unimolecular rate theory on ωB97M(2)//PBE0-D3(BJ) gives gaseous SiH2F2 (10 Pa in 100 Pa of N2) (remark: the same calculation in ωB97M-V missed its lab check on main-group rates) a log10(k_tot/s⁻¹) for one-step unimolecular decomposition at 100 °C of -38.1, a log10(k_tot/s⁻¹) for one-step unimolecular decomposition at 200 °C of -27.1, a log10(k_tot/s⁻¹) for one-step unimolecular decomposition at 300 °C of -20.0 and a log10(k_tot/s⁻¹) for one-step unimolecular decomposition at 400 °C of -15.0.
LAK on r2SCAN geometries predicts that a Zn atom (bonded to 5 O; 3.44 Å from the defect) at an O vacancy (charge 0; the missing O was bonded to 2 Ga and 1 Zn; nearest metals Ga at 1.5 Å, Ga at 1.6 Å, Zn at 2.1 Å, Zn at 3.4 Å and Ga at 3.5 Å) in amorphous In-Ga-Zn oxide (In:Ga:Zn = 1:2:1) (remark: such values missed their lab check; a learned potential made the glass) has a nuclear quadrupole coupling constant C_Q of ⁶⁷Zn of 20.4 MHz.
r2SCAN+rVV10 gives a surface Ru atom (bonded to H and 9 Ru, and to C of the adsorbate; 0.1 Å above the adsorbate-free surface's top heavy atom; one of 3 alike) beside reacted Ru(EtCp)2 (split into C14H16Ru (on Ru) and 2 × H (on Ru)) on bare (0001)-oriented ruthenium surface (surface concentration Γ = 0.99 nm⁻²) (remark: other products may be lower) a Ru-H bond distance of 1.88 Å, a d_min(Ru–Ru) of 2.62 Å, a longest Ru–Ru bond of 2.75 Å and a Ru–C(ads) bond length of 2.08 Å.
r2SCAN predicts that an In atom (bonded to 5 O; 3.84 Å from the defect) at an O vacancy holding one H (charge +1; as H on metal; the missing O was bonded to 1 In and 3 Zn; nearest metals Zn at 1.9 Å, Zn at 2.0 Å, In at 2.4 Å, Zn at 2.8 Å and Zn at 3.1 Å) in In-Zn-O in the amorphous phase (In:Zn at. ratio 1:5) (remark: not checked against measurements; a learned potential made the glass; without the cell's charged background, about 0.2 eV higher per unit of positive charge; with the core hole its sign may differ) has an In 1s binding energy shift without final-state effects, relative to the In average in the defect-free film of 0.60 eV and an initial-state chemical shift of the In 1s XPS binding energy from the same atom's defect-free value of 0.02 eV.
one-shot HSE06 on r2SCAN+rVV10 orbitals and geometries predicts that a free-standing Hf0.5Zr0.5O2 slab (parent phase: polar orthorhombic Pca21, orientation: (011), cation layers: 8) (polar axis: c, cation order: alternating Hf/Zr planes, substitution: 2 F for one O, substitutions per face: 1 per 37 Å² cell, face labels: by as-cut polarization) (remark: not checked against measurements; the film left that phase as it relaxed, and what it became depends on the search) has a slab excess energy over the bulk crystal and isolated HF and H2O at 0 K, divided by the combined area of both faces of 0.359 J/m^2 and an E_rel w.r.t. bulk monoclinic P21/c, HF(g) and H2O(g) at 0 K of 171.0 meV per cation.
r2SCAN+rVV10 on rescaled r2SCAN geometries gives the hydrogen interstitial (H_i) in Ta2AlC in No. 194 (in equilibrium with H2 at 1 bar, compound phases excluded) (remark: not checked against measurements) a log10 of the hydrogen solubility (atoms per host atom) at 100 °C of -7.8, a log10 of the hydrogen solubility (atoms per host atom) at 400 °C of -5.9 and a log10 of the hydrogen solubility (atoms per host atom) at 800 °C of -5.0.
r2SCAN+rVV10 with PBEsol's Born charges and ε∞ gives an anatase TiO2/HfO2 (001) superlattice (2 and 2 cation planes in turn, stress-free, space group P21/m, the ideal anatase cell's axes a ≤ b, single domain at 0 K and fixed strain) (remark: this method missed its lab check) an out-of-plane dielectric constant between fields of ±1 MV/cm of 16.7, an induced polarization perpendicular to the layers at E = 1 MV/cm of 1.39 μC/cm² and a dielectric energy density under a field of 1 MV/cm applied normal to the layers of 0.70 J/cm³.
LAK on r2SCAN geometries gives an In atom (bonded to 6 O; 3.69 Å from the defect) at interstitial H (charge -1; as H on metal; nearest metals In at 1.8 Å, Zn at 1.8 Å, In at 2.8 Å, Zn at 2.8 Å and Zn at 3.0 Å) in amorphous In-Ga-Zn-O (In:Ga:Zn = 3:1:2) (remark: such values missed their lab check, which had only other elements; a learned potential made the glass; usually not the lowest form at this charge; includes a lasting rearrangement of the glass) a ¹¹⁵In quadrupole coupling C_Q (eQV_zz/h) of -65 MHz.
DD-RSH-CAM gives a carbon dopant on a gallium site (C_Ga) in zinc blende gallium arsenide in No. 216 (remark: this method missed its lab check) a maximum stable charge state, q_max of 1 e and a lowest stable charge state of -1 e.
r2SCAN+rVV10 predicts that a free-standing (010) slab of monoclinic (P21/c) HfO2 with 6 cation layers (1 HF adsorbed on each surface per 26 Å² cell) (remark: not checked against measurements) has a d_1,2 (cation layers numbered from the surface, mean of both surfaces) of 2.593 Å, a d_2,3 (cation layers numbered from the surface, mean of both surfaces) of 2.599 Å and a d_3,4 (cation layers numbered from the surface, mean of both surfaces) of 2.588 Å.
rev-vdW-DF2 predicts that Ge(OMe)4 adsorbed on bare Cu(111) (coverage 1.14 per nm², reacted: split into GeC3H9O3 (on Cu) and CH3O (on Cu), 1 Ge-O bond opened) (remark: the same calculation in r2SCAN+rVV10 missed its lab check; other products may be lower) has an energy of reactive adsorption from the gas phase, negative for exothermic adsorption of -1.63 eV.
transition-state theory on rev-vdW-DF2//r2SCAN+rVV10 predicts that the etch step ClF3(g) → ClF2 (near the surface, with no covalent bond to it) + F (on 1 B), where the ClF2 is held as an anion (ClF3 breaking its Cl-F bond) on monolayer h-BN (A_cell = 1.35 nm²) (remark: not checked against measurements; a spin crossing wasn't calculated; its electronic state is in doubt) has a common logarithm of the rate in s⁻¹ per empty site for crossing the barrier from the gas at 1 Torr and 25 °C of -0.3, a common logarithm of the rate in s⁻¹ per empty site for crossing the barrier from the gas at 1 Torr and 250 °C of 0.8, a common logarithm of the rate in s⁻¹ per empty site for crossing the barrier from the gas at 1 Torr and 600 °C of 1.6, a log base 10 of the per-second reaction rate constant of the adsorbed species at 25 °C of 4.2, a log base 10 of the per-second reaction rate constant of the adsorbed species at 250 °C of 8.0 and a log base 10 of the per-second reaction rate constant of the adsorbed species at 600 °C of 10.0.
HISS predicts that an interstitial H2 in amorphous InGaZnO_x (In:Ga:Zn = 2:1:1) (average over void-adjacent sites, EF = EC, referenced to gas-phase H2) (remark: a learned potential made the glass; not checked against measurements) has a formation energy of molecular H2 (q = 0) of 0.18 eV.
B2GP-PLYP-D3(BJ)//ωB97X-D3(BJ) predicts that the gas-phase dissociative electron attachment e⁻ + InH2(OMe) → InH(OMe) + H⁻ (remark: not checked against measurements) has a reaction threshold energy from thermochemistry at 0 K of 2.34 eV.
r2SCAN+rVV10 gives one Pt atom adsorbed on the bare (0001) surface of α-Al2O3 (remark: this method missed its lab check on metal adatoms) an Eb of the adatom relative to the free atom (negative = bound) of -2.445 eV.
transition-state theory on r2SCAN+rVV10 gives the reaction Si-H + HBr → Si-Br + H2 of one molecule with one Si-H bond in hydrogenated amorphous silicon nitride (SiN:H) with 20% H (modelled as Si44N62H26) (at one 1.48 Å bond picked as typical, with the attacked Si bonded to 1 H and 3 N, and the leaving H to 1 Si) (remark: not checked against measurements; the glass is a bond-switching model; no tunnelling or back reaction) a base-10 logarithm of the ZPE-inclusive rate prefactor in s⁻¹ at 900 °C of 12.5.